DFT results

r2SCAN on HSE06 geometries gives Co on B's site in BN in F-43m (charge -1, spin 3/2, about Td symmetry, nucleus: N with 4 B at 1.56 to 1.58 Å, 3.0 Å from the atom with the most spin, mean of 12 alike) (remark: in a test radical the isotropic part was over 25% off the all-electron value) a ¹⁴N Fermi contact hyperfine constant of 0.48 MHz and an axial part b of the ¹⁴N hyperfine interaction (A∥ = a_iso + 2b) of 0.20 MHz.

PBEsol on HSE06 geometries predicts that Mn_Ga–V_Ga in hexagonal GaN (charge +1, spin 2, about C1 symmetry, nucleus: N with 3 Ga at 1.93 Å, 5.13 Å from the atom with the most spin) (remark: a state with opposed spins is lower; the ground state is unsure) has a ¹⁴N Fermi contact hyperfine constant of 6.16 MHz, an axial part b of the ¹⁴N hyperfine interaction (A∥ = a_iso + 2b) of 7.24 MHz, a ¹⁴N nuclear quadrupole coupling constant of 2.47 MHz and a net spin within the atom's Voronoi cell of 0.643 electrons.

PBEsol on HSE06 geometries gives Li_Al–H_i in wurtzite AlN (charge +1, spin 1, about Cs symmetry, nucleus: N with 4 Al at 1.88 to 1.90 Å, 2.92 Å from the atom with the most spin, mean of 2 alike) (remark: the ground state is unsure) a ¹⁴N Fermi contact hyperfine constant of 0.62 MHz, an axial part b of the ¹⁴N hyperfine interaction (A∥ = a_iso + 2b) of 1.30 MHz, a ¹⁴N nuclear quadrupole coupling constant of 0.19 MHz and a net spin within the atom's Voronoi cell of 0.049 electrons.